Calculated properties

At the HSE06 (partly with r²SCAN force constants) + T-matrix and Boltzmann transport level, the Ni(Si) defect in 3C-carborundum (F-43m, No. 216) (q = -1, S = 3/2, without phonon–carrier scattering, n_def = 1×10²⁰ cm⁻³) (remark: the same calculation in r2SCAN missed its lab check on dopants that give free carriers; the defect's scattering is probably a little low; leaves out scattering by the defect's spin or reorientation; from a small supercell, whose images affect the defect strongly) shows a mean phonon-defect scattering rate at 2 THz (force-constant perturbation only) of 0.047 ns⁻¹, a mean phonon-defect scattering rate at 3 THz (force-constant perturbation only) of 0.24 ns⁻¹, a mean phonon-defect scattering rate at 4 THz (force-constant perturbation only) of 0.81 ns⁻¹, a mean phonon-defect scattering rate at 6 THz (force-constant perturbation only) of 6.1 ns⁻¹, a mean phonon-defect scattering rate at 8 THz (force-constant perturbation only) of 59 ns⁻¹ and a mean phonon-defect scattering rate at 12 THz (force-constant perturbation only) of 57 ns⁻¹.